DFT results

When ScMoO4 (Pbcn) is calculated with r2SCAN+U shifted to the HSE06 gap, the n(0) is 2.52, the high-frequency relative permittivity is 6.37, the optical constant n at 589 nm is 2.58, the long-wavelength birefringence is 0.121, the 589 nm birefringence is 0.020 and the direct-transition absorption onset at α = 1 × 10⁴ cm⁻¹ is 1.61 eV.
When HgBF4 (C2/m) is calculated with r2SCAN+rVV10 shifted to the HSE06 gap, the n(0) is 1.65, the high-frequency relative permittivity is 2.72, the optical constant n at 589 nm is 1.68, the long-wavelength birefringence is 0.220, the 589 nm birefringence is 0.270 and the Abbe number is 25.